| Compound | Space group | System | Functional | Theoretical minimum direct band gap [eV] | experiment |
|---|---|---|---|---|---|
| YSc4N5 | Immm | (010) surface, 9.2 Å film | BLYP | 0.207 | - |
| AlP | - | (110)-oriented slab, ca. 8 Å thick, outermost phosphorus exchanged for nitrogen | HSE06 hybrid DFT | 1.387 | - |
| 3R-WS2 | R3m | sheet, 2 layers | PBE+D3(BJ) | 1.839 | bulk WS2 (3R, R3m): smallest direct gap 2.06 eV (77 K, A exciton transition energy, exciton binding not added) |
| AlInO3 | #161 | - | HSE06@PBE | 4.036 | - |
| ScGe2SbS5 | P3m1 | sheet, 1 layer | r2SCAN+rVV10 | 0.928 | - |
| Ge2STe | #8 | (010)-oriented surface, thickness t = 4.0 Å | HSE06@PBE | 1.854 | - |
| Sn4C3Ge | R3m | (11-20) surface, 3.8 Å film | DFT (PBE) | 0.641 | - |
| Cl2NbS2 | #12 | - | HSE06@PBE | 2.217 | - |
| Hg3SSeTe | #156 | (11-20)-oriented surface, thickness t = 6.7 Å | HSE06 hybrid DFT | 1.422 | - |
| Na4S4Sn | #114 | - | HSE06@PBE | 3.044 | - |
| Hg5S4Se | I-4m2 | (100) surface, 4.2 Å film | WC | 1.532 | - |
| GeO4Sn | #119 | (100)-oriented surface, thickness t = 3.9 Å | DFT (PBE) | 2.268 | - |